Computed values

Formula; Functional; Rms displacement at 298 K (Sn, a) [Å]; Rms displacement at 298 K (Sn, b) [Å]; Rms displacement at 298 K (Sn, c) [Å]; Rms displacement at 298 K (S, a) [Å]; Rms displacement at 298 K (S, b) [Å]; Rms displacement at 298 K (S, c) [Å]
alpha-tin monosulfide; r2SCAN+rVV10; 0.137; 0.114; 0.124; 0.141; 0.104; 0.106